Computed values

| formula | symmetry | system | theory | remark | result |
|---|---|---|---|---|---|
| reaction Ru(Me-amd)2(CO)2* + O* → Ru(CH3NC(CH3)NCH2)(Me-amd)(CO)2* + OH* on Ru(0001) | - | Me-amd: N,N'-dimethylacetamidinate | RPBE//rev-vdW-DF2 | - | activation barrier from the separately adsorbed reactants 1.70 eV |
| a-InGaZnO (In:Ga:Zn = 3:1:2) | - | O atom (neighbours Zn at 1.95 Å (which has 4 O), In at 2.06 Å (6 O), In at 2.08 Å (5 O)), quenched, defect-free, sample ID 7 | r2SCAN ΔSCF | not checked against measurements; a learned potential made the glass | core-level O 1s binding-energy shift (relative to its element's mean in the defect-free film) -0.37 eV |
| Au at the Cu(111)/Ru(0001) coincidence interface | - | area per solute 0.72 nm², surface cell ratio 13:12, relative rotation 16.1°, residual Ru strain -2.7% / -2.7% | PBEsol | not checked against measurements; an idealized interface, with no sites tried inside the Ru | segregation energy from a substitutional site in bulk Cu (negative if bound) (most stable site) -0.02 eV |
| Si(111) with one H on every top Si atom after H→I exchange of 7.8 per nm² | - | surface area of 1.15 nm² per cell | r2SCAN+rVV10 | - | mean Bader charge before the modification (surface Si bonded to 1 I of the added atoms) 0.67 e; mean Bader charge after the modification (surface Si bonded to 1 I of the added atoms) 0.46 e; mean length of the intact back bonds to Si before the modification (surface Si bonded to 1 I of the added atoms) 2.346 Å; mean length of the intact back bonds to Si after the modification (surface Si bonded to 1 I of the added atoms) 2.347 Å |
| a-InGaZnO (In:Ga:Zn = 1:4:1) | - | O atom (bonded to 3 Ga; to 3 Ga and 1 Zn without the defect; 3.07 Å from the defect) at an O vacancy (charge +2; the missing O was bonded to 1 In and 2 Ga; nearest metals Ga at 2.4 Å, In at 2.5 Å, Ga at 2.9 Å, Ga at 2.9 Å and Ga at 3.3 Å) | r2SCAN | not checked against measurements; a learned potential made the glass; without the cell's charged background, about 0.2 eV higher per unit of positive charge; with the core hole its sign may differ | initial-state O 1s binding-energy shift (relative to its element's mean in the defect-free film) 0.44 eV; initial-state O 1s binding-energy shift (relative to the same atom without the defect) 0.03 eV |
| methylated amorphous SiO2 (a model of SiOCH), with 2.8 Si-CH3 and 1.4 OH per nm², carrying the product of O-H* + Ru(cymene)(chd) → O-Ru(cymene)(chd·H)* | - | reaction Ru(cymene)(chd·H)* + H2 → RuH(cymene)* + chd·H2, at a gas pressure of 10 Pa, in a 1.45 nm² simulation cell | transition-state theory on ωB97M-V//r2SCAN+rVV10 | not checked against measurements; one patch of a glass that a learned potential made; the slab may have a lower form | log10 of the rate constant of desorption of the gaseous product in s⁻¹ (250 °C) 12.9 |
| third intermediate in the aqueous cleavage of the Si-O bond of SiF3-OAs(OH)2 (a cluster model of arsenic-doped oxide) by H3PO4 | - | 3 further explicit waters, etchant at 1 mol/L, associative path; at this point: adduct | ωB97M-V/SMD//B3LYP-D4 | - | Si-O Wiberg bond order (bond to the leaving group) 0.42; intrinsic atomic orbital charge on the central Si 1.96 e; intrinsic atomic orbital charge on the leaving O -0.76 e |
| gaseous InF2(NH2) | - | name: amidodifluoroindium | B2GP-PLYP-D3(BJ)//ωB97X-D3(BJ) | not checked against measurements | vertical ionization energy 10.76 eV; adiabatic ionization energy 9.79 eV; vertical electron affinity 0.67 eV; adiabatic electron affinity 1.65 eV; anion vertical detachment energy 2.88 eV |
| vacancy-compensated Ni-doped Pca2₁ Hf0.5Zr0.5O2, Ni on 6.25% of cation sites and vacancies on 3.12% of O sites | - | cell relaxed to zero stress, single Hf15Zr15Ni2O62 SQS, all units switched together through Pbcm, oxygen penetrating the cation planes | r2SCAN+rVV10 | - | volume per cation site (at the transition state) 32.94 Å³; computed band gap (at the transition state) 2.10 eV |
| 4H-SiC | P63mc | Nb on Si's site, on the 2a site with 4 C neighbours at a mean 1.88 Å, with the pure elements as reservoirs | rev-vdW-DF2 with HSE06 band edges | not checked against measurements | formation energy with Fermi level in mid gap 2.86 eV; most stable charge with Fermi level in mid gap 1 e |
| gas-phase abstraction Ir(EtCp)(chd) + CH3 → Ir(cyclo[C(CH2CH2)CHCHCHCH])(chd) + CH4 | - | chd: 1,3-cyclohexadiene | ωB97M-V//ωB97X-D3(BJ) | - | Eckart tunneling factor at the highest transition state (100 °C) 16; Eckart tunneling factor at the highest transition state (200 °C) 4.8; Eckart tunneling factor at the highest transition state (300 °C) 2.8; Eckart tunneling factor at the highest transition state (400 °C) 2.1 |
| breakdown of Mo(C2H4)Cl4 already adsorbed on molybdenum (110) into MoCl4* and C2H4* | - | - | optB88-vdW//rev-vdW-DF2 | the same calculation in rev-vdW-DF2 missed its lab check; no saddle was found on the path | energy of the proposed path's top above the adsorbed reactant 0.69 eV |
| gas-phase abstraction Cu(iPr-amd) + CH3 → Cu(CH3CH(CH2)NC(CH3)NCH(CH3)CH3) + CH4 | - | iPr-amd: N,N'-diisopropylacetamidinate | ωB97X-D3(BJ) | - | activation entropy at 298 K and 1 bar (from separated reactants, doublet path) -161.1 J/(mol K); zero-point contribution to the activation enthalpy (from separated reactants, doublet path) -3.2 kJ/mol |
| GaMe3 adsorbed on bare hexagonal La2O3(0001) | - | coverage 0.83 per nm², intact | ωB97M-V//r2SCAN+rVV10 | not checked against measurements | adsorption energy (negative if bound) -1.85 eV |
| α-Al2O3 | R-3c | N on O's site next to a vacancy of O, in its lowest form at each charge | r2SCAN | the supercell may bias an open shell's anisotropy; not checked against measurements | lowest principal value of the elastic dipole (positive if it expands the crystal) (charge 0) 1.7 eV; middle principal value of the elastic dipole (positive if it expands the crystal) (charge 0) 4.5 eV; highest principal value of the elastic dipole (positive if it expands the crystal) (charge 0) 6.1 eV |
| the gas-phase reaction AsMe2Cl → AsMe2 + Cl | - | - | a collision-limit estimate on PBE0-D3(BJ) | not checked against measurements | log10 of an upper bound on the high-pressure rate constant in s⁻¹ (200 °C) -20.5; log10 of an upper bound on the high-pressure rate constant in s⁻¹ (300 °C) -14.0; log10 of an upper bound on the high-pressure rate constant in s⁻¹ (400 °C) -9.5 |
| AlAs (aluminium arsenide) | #216 | Frank partial of vacancy type, b = 1/3⟨111⟩, line direction ⟨110⟩, stacking fault on (111), lowest-energy core structure found, dislocation dipole array with core separation 17 Å | r2SCAN | not checked against measurements | shortest Al-As bond (at the As core) 2.40 Å; longest Al-As bond (at the As core) 2.59 Å; shortest As-As bond (at the As core) 2.49 Å; longest As-As bond (at the As core) 2.54 Å |
| AlMe3 adsorbed on bare rutile SnO2(110) | - | associative (non-dissociative) adsorption at 0.78 nm⁻² | HSE06-D3//r2SCAN+rVV10 | not checked against measurements; the gap nearly closes, so it's sensitive to the cell and method; depends on the slab's thickness; counts from the monomer, though the vapour can be largely dimers; at best metastable, as a reacted form is lower in r2SCAN+rVV10 | adsorption energy (negative if bound) -1.77 eV |
| wurtzite Ga0.75Sc0.25N with Al on 8.33% of the cation sites | - | stress-free, one quasi-random Ga32Sc12Al4N48 cell, lowest unconstrained path found for polarization reversal in 48 formula units | PBEsol | not checked against measurements | switching barrier 85.7 meV per formula unit |
| Si–N bond cleavage in the silicon oxynitride cluster model Si(OSiH3)2(NH2)-NHSiH3 by H3PO4 in aqueous solution | - | 1 M etchant, 3 more waters treated explicitly, associative channel | ωB97M-V/SMD//B3LYP-D4 | this method missed its lab check; probably overstates the barrier, as another protonated group would leave first; ωB97M-V's Si-N barriers are far below those from measured etch rates | Gibbs energy barrier at 25 °C (largest rise from the reactants or any minimum reached first) 23.8 kJ/mol; log10 of the Eyring rate per bond in s⁻¹ (25 °C, 1 mol/L of etchant) 8.6 |
| Mo(CO)6 adsorbed on amorphous Si2N2O with 1.7 NH2, 3.4 OH and 3.4 NH per nm² | - | coverage 0.85 per nm², intact | r2SCAN+rVV10 | not checked against measurements; one small patch, and a learned potential made the glass; the surface is metastable, as it has a lower form | adsorption energy (negative if bound) -0.63 eV |
| Au2HfAl | Fm-3m | r2SCAN structure | LAK | the lattice has imaginary phonons at 295 K in one or more functionals | ballistic conductance per area (across the (001) plane) 0.520 ×10¹⁵ S/m²; ballistic conductance per area (across the (110) plane) 0.548 ×10¹⁵ S/m²; ballistic conductance per area (across the (111) plane) 0.583 ×10¹⁵ S/m² |
| bare (110) face of NiAl | - | C atom (bonded to 2 H and 2 C) of intact adsorbed EtCOOH, areal coverage of 1.08 per square nanometer | r2SCAN on r2SCAN+rVV10 geometries | the hole is probably overscreened in this small cell; a charge-transfer final state, so the main line may lie higher | Bader charge of C (with the core hole, counting its charge) -1.05 e; adsorbate's gain of Bader electrons with the core hole (which overstates the charge transfer) 0.59 |
| (001) face of bare monoclinic WO3 | - | ordered monolayer of the thiol C11H22S (R-SH → RS* + H*, R = undec-10-enyl, H* on a surface anion) | BEEF-vdW on rev-vdW-DF2 geometries | this kind of calculation missed its lab check; at one density or more, protons moved, so the layer isn't quite the equation's product | packing density with the lowest energy per molecule (out of 1.84 and 3.69) 1.84 molecules/nm² |